DFT results

| crystal | space group | method | volume [Å3/atom] |
|---|---|---|---|
| CsLaW$_{2}$O$_{8}$ | P4/nnc | HSE06 | 17.6 |
| Th$_{2}$FeAl$_{4}$Ge$_{2}$ | I4/mmm | r²SCAN | 19.9 |